First-principles data

r2SCAN gives polar o-Hf0.5Zr0.5O2 with 12.5% of the cations replaced by Ti (film orientation (111), biaxial strain 0%, alloy model: one Hf14Zr14Ti4O64 SQS, domain state: single, tensor axes: 1 = long axis, 3 = P direction from the fluorite reference) (remark: not checked against measurements) an elastic constant C11 of 241 GPa, an elastic constant C22 of 370 GPa, an elastic constant C33 of 367 GPa, an elastic constant C23 of 107 GPa, an elastic constant C13 of 48 GPa and an elastic constant C12 of 82 GPa.
PBEsol gives Mg/Mo co-substituted wurtzite GaN with cation-site fractions of 6.25% Mg and 2.08% Mo (fully relaxed, single Ga44Mg3MoN48 SQS, single domain) (remark: not checked against measurements) an elastic constant C11 of 322 GPa, an elastic constant C12 of 125 GPa, an elastic constant C13 of 93 GPa, an elastic constant C33 of 343 GPa and an elastic constant C44 of 85 GPa.
LDA gives beryllium-doped wurtzite ZnO (25% of cation sites) (film orientation (0001), -1% biaxial strain, single quasi-random Zn36Be12O48 supercell, mono-domain) (remark: not checked against measurements) an elastic constant C11 of 259 GPa, an elastic constant C12 of 146 GPa, an elastic constant C13 of 126 GPa, an elastic constant C33 of 285 GPa and an elastic constant C44 of 50 GPa.
PBEsol predicts that calcium-doped wurtzite ZnO (25% of cation sites) (fully relaxed, single Zn36Ca12O48 SQS, single domain) (remark: not checked against measurements) has an elastic constant C11 of 168 GPa, an elastic constant C12 of 109 GPa, an elastic constant C13 of 98 GPa, an elastic constant C33 of 134 GPa and an elastic constant C44 of 33 GPa.
r2SCAN+rVV10 gives wurtzite GaN with B on 16.7% of the cation sites ((0001) film at -2% biaxial strain, one quasi-random Ga40B8N48 cell, single domain) (remark: not checked against measurements) an elastic constant C11 of 450 GPa, an elastic constant C12 of 177 GPa, an elastic constant C13 of 111 GPa, an elastic constant C33 of 445 GPa and an elastic constant C44 of 106 GPa.
LDA gives Li/Zr co-substituted wurtzite GaN with cation-site fractions of 4.17% Li and 8.33% Zr (fully relaxed, single Ga42Zr4Li2N48 SQS, single domain) (remark: not checked against measurements) an elastic constant C11 of 317 GPa, an elastic constant C12 of 133 GPa, an elastic constant C13 of 109 GPa, an elastic constant C33 of 331 GPa and an elastic constant C44 of 83 GPa.
r2SCAN+rVV10 gives gallium-doped wurtzite Al0.83Sc0.17N (8.33% of cation sites) (fully relaxed, single Al36Sc8Ga4N48 SQS, single domain) (remark: not checked against measurements) an elastic constant C11 of 348 GPa, an elastic constant C12 of 146 GPa, an elastic constant C13 of 124 GPa, an elastic constant C33 of 292 GPa and an elastic constant C44 of 107 GPa.
r2SCAN gives the polar Pca2₁ phase of HfO2 with 6.25 cat.% Mg and compensating vacancies on 3.12% of O sites (film orientation (001), biaxial strain +2%, alloy model: one Hf30Mg2O62 SQS, domain state: single, tensor axes: 1 = long axis, 3 = P direction from the fluorite reference) (remark: not checked against measurements) an elastic constant C11 of 245 GPa, an elastic constant C22 of 355 GPa, an elastic constant C33 of 368 GPa, an elastic constant C23 of 109 GPa, an elastic constant C13 of 71 GPa and an elastic constant C12 of 71 GPa.